First-principles data

NaInNpS4 in Imma / r2SCAN+rVV10 / hole mass (along b): 3.4 m_e / hole mass (along c): 28 m_e
K$_{3}$RbCs$_{4}$Cl$_{8}$ in R-3m / r2SCAN+rVV10 / hole mass (in the ab plane): 5.3 m_e / hole mass (along c): 5.8 m_e
BaBr$_{2}$F$_{8}$ in I-4 / r²SCAN / hole mass (along c): 25 m_e
Al$_{2}$Sr$_{3}$P$_{4}$ in C2/c / r²SCAN / hole mass (at 7° from the normal to the ab plane): 0.23 m_e / hole mass (along b): 0.97 m_e / hole mass (at 7° from a): 1.6 m_e
La2Co2O5 in Pnma / r2SCAN+U / hole mass (along a): 2.7 m_e / hole mass (along c): 4.4 m_e
Y$_{5}$Lu$_{11}$O$_{24}$ in P1 / r²SCAN / hole mass (at 8° from [011]): 3.7 m_e / hole mass (at 11° from [01−1]): 5.3 m_e / hole mass (at 7° from the normal to the bc plane): 6.1 m_e
C$_{18}$H$_{24}$I$_{2}$ in P-1 / r2SCAN+rVV10 / hole mass (at 6° from [1−10]): 2.2 m_e / hole mass (at 10° from the normal to the ab plane): 5.5 m_e / hole mass (at 8° from [110]): 37 m_e
AgPN$_{2}$ in I-42d / r²SCAN / hole mass (in the ab plane): 1.6 m_e / hole mass (along c): 1.6 m_e
ThTeO5 in C2/c / r²SCAN / hole mass (normal to the bc plane): 1.8 m_e / hole mass (along b): 3.2 m_e / hole mass (along c): 4.8 m_e
K$_{3}$I$_{2}$Br in Immm / r2SCAN+rVV10 / hole mass (along a): 0.87 m_e / hole mass (along b): 3.7 m_e / hole mass (along c): 4.4 m_e
ReK$_{3}$S$_{4}$ in Cmc2$_{1}$ / r2SCAN+rVV10 / hole mass (along c): 4.2 m_e / hole mass (along b): 5.7 m_e / hole mass (along a): 6.0 m_e
calcite-type MnCO3 / r2SCAN+U / hole mass (in the ab plane): 3.0 m_e / hole mass (along c): 8.4 m_e